DFT results

* IrRu7 (P4/mmm, No. 123): HSE06 density of states within about 0.2 eV of the Fermi level 0.701 states/eV per atom, spin polarisation near the Fermi level -7.55 %, largest spin moment on one atom 1.078 μB
* MgSr (Pm-3m, No. 221): GW (G0W0 from PBE) density of states within about 0.2 eV of the Fermi level 0.962 states/eV per atom, mean Fermi velocity 4.806 10⁵ m/s
* ordered TaMn2Ge0.5Si0.5 (P4/mmm, No. 123): HSE06 (remark: doubtful: it relaxed to a cell whose proportions differ from the given one's by over 8%) density of states within about 0.2 eV of the Fermi level 0.301 states/eV per atom, spin polarisation near the Fermi level 12.93 %, shear modulus (Hill average) 58.06 GPa, Young's modulus (Hill average) 148.1 GPa, elastic constant C11 181.9 GPa, elastic constant C12 62.71 GPa
* Au4CuIn (F-43m, No. 216): HSE06 density of states within about 0.2 eV of the Fermi level 0.364 states/eV per atom
* LaNiO2 (P4/mmm, No. 123), +2.4% axial strain in the [001] direction: r2SCAN density of states within about 0.2 eV of the Fermi level 0.127 states/eV per atom, spin polarisation near the Fermi level 63.39 %, largest spin moment on one atom 0.923 μB, energy relative to the unstrained cell 5.139 meV/atom, uniaxial stress, positive in tension 5.037 GPa
* Hf3MgN4 (I4/mmm, No. 139): WC density of states within about 0.2 eV of the Fermi level 0.200 states/eV per atom
* W3Ru4Ti (I4/mmm): r2SCAN+rVV10+SOC density of states within about 0.2 eV of the Fermi level 0.591 states/eV per atom
* In3Pt2 (P-3m1, No. 164): optB86b-vdW density of states within about 0.2 eV of the Fermi level 0.260 states/eV per atom